DFT results

We ran MS2 on Li2ScTaRh4 (R-3m) (remark: doubtful: it includes the strain energy of another functional's geometry) and found that its ΔHf is -0.52 eV per atom.
When ordered W₀.₂₅Mo₀.₇₅Te₂ (Imm2) (+2.4% uniaxial strain along [010]) is calculated with DFT (LDA) (remark: doubtful), the hole conductivity effective mass (directional harmonic mean) is 0.718 m_0.
When Hf₂ZrCr₂N₅ (R3m) is calculated with MACE-MPA-0 (machine-learned potential), the ΔHf is -1.23 eV per atom.
When Sr₄TiV₂O₁₀ (I4/mmm) is calculated with PBE+U, the total magnetic moment per atom is 0.12 Bohr magnetons per atom.